Simulation summary

Hf<sub>2</sub>Cu<sub>3</sub> (P4/nmm)
functional: vdW-DF2
density of states within about 0.4 eV of the Fermi level: 0.456 states/eV per atom

Cu<sub>2</sub>As<sub>2</sub>SeS (P2<sub>1</sub>/c), superlattice with a 2 + 2 repeat
functional: r2SCAN
density: 5.283 g/cm³
mean distance to the nearest neighbour: 2.310 Å
lattice constant a: 7.695 Å
lattice constant b: 5.497 Å
lattice constant c: 11.53 Å
β of the conventional cell: 90.13 °

CeSnO<sub>4</sub> (R-3m), superlattice with a 2 + 2 repeat
functional: PBEsol
calculated band gap: 1.29 eV

Mg<sub>2</sub>Zn<sub>2</sub>Cd<sub>2</sub>S<sub>4</sub>TeSe (Cm), superlattice with a 1 + 1 repeat
functional: WC
remark: doubtful: it includes the strain energy of another functional's geometry
formation energy: -0.88 eV/atom

Ta<sub>3</sub>Nb<sub>3</sub>Pt<sub>2</sub> (R-3), superlattice with a 2 + 2 repeat
functional: PET-MAD-S 1.6 (machine-learned potential)
bulk modulus: 180 GPa

SrCuSi<sub>2</sub> (Cmcm)
functional: HSE06
volume: 19.3 Å³/atom

V<sub>3</sub>Cr<sub>3</sub>Sn<sub>2</sub> (R-3), superlattice with a 2 + 2 repeat
functional: rVV10
density of states within about 0.4 eV of the Fermi level: 0.772 states/eV per atom

Cd<sub>2</sub>Ti<sub>4</sub>SiC (P2/c), superlattice with a 2 + 2 repeat
functional: PBEsol
formation energy: -0.33 eV/atom

Ti<sub>2</sub>MgZnGa<sub>2</sub> (P-3m1), superlattice with a 2 + 2 repeat
functional: PBEsol
elastic Debye temperature: 468.6 K

LiBS<sub>2</sub> (I-42d)
functional: HSE06
median energy of the optical transitions: 7.907 eV

L21 FeCo<sub>2</sub>Ga
functional: TASK
magnetic moment: 1.40 μB/atom
experiment: saturation moment per atom 1.29 μB (at 4.2 or 5 K)

LiNaTaNbSe<sub>6</sub> (Cm), superlattice with a 1 + 1 repeat
functional: r2SCAN
volume: 34.4 Å³/atom

Ta<sub>4</sub>Al<sub>3</sub>Si<sub>3</sub> (P2/m), superlattice with a 1 + 1 repeat
functional: PET-OMat-S (machine-learned potential)
formation energy: -0.26 eV/atom

SiP, nanosheet, two monolayers stacked with a 180° twist, phosphorus over hollow sites
functional: vdW-DF3-opt2
ionization potential: 5.56 eV

Sc3Ru2Co (Cmmm)
functional: r2SCAN
formation energy: -0.48 eV/atom

ZrTaNbN (P4mm), superlattice with a 1 + 1 repeat
functional: r2SCAN
formation energy: -0.96 eV/atom